Simulation summary

1. Cu(CF₃C(O)CC(CF₃)O) surface species on the (111) facet of Cu: RPBE//rev-vdW-DF2 (remark: the same calculation in rev-vdW-DF2 missed its lab check) formation energy referenced to solid Cu and gas-phase H₂O, CH₄, HF and H₂ 13.45 eV